Calculated properties

Crystal, Space group, Case, Functional, Result
Ga2BiTe, I41/amd, -, r2SCAN+rVV10, volume per atom 25.2 Å³/atom
(130) CrB-type tungsten monoboride surface, -, -, the study of adsorption in HSE06 (starting from r2SCAN's structures), HSE06 adsorption energy of O -1.168 eV
Sr5Nb4O15, P-3c1, (0001) surface, r2SCAN+rVV10, semi-local DFT electron affinity (EA) 2.22 eV; semilocal ionization energy 5.64 eV
Sc₂Co₂Ni₁₅, R3̄m, -, r²SCAN, current spin polarization P (majority minus minority) 59 %; smallest principal value of the plasma frequency tensor 3.29 eV; ħω_p (largest principal component) 3.41 eV; ρλ 14.4 10⁻¹⁶ Ω m²; resistivity times electron mean free path along the axis where the product is smallest 13.5 10⁻¹⁶ Ω m²; ρ × λ (worst-case axis) 14.8 10⁻¹⁶ Ω m²
ZrCoP, Pnma, -, r2SCAN+rVV10, mass per unit volume 7.32 g/cm^3; formation energy with respect to competing phases -75 meV/atom; cohesive energy per atom 6.01 eV per atom; DOS(E_F) 0.14 per eV per atom
Ta3AsTe3, P63/m, -, r2SCAN+rVV10, mass per unit volume 10.09 g/cm^3; formation energy with respect to competing phases 25 meV/atom; cohesive energy per atom 5.55 eV per atom; DOS(E_F) 0.23 per eV per atom
Al₂Ge₂O₇, C2/c, -, r²SCAN, electron polaron level depth (E_CBM − ε_pol) 2.26 eV; energy gain on self-trapping of an excess electron 0.06 eV
CdGe₂O₅, Cmcm, -, HSE06, theoretical band gap E_g 3.20 eV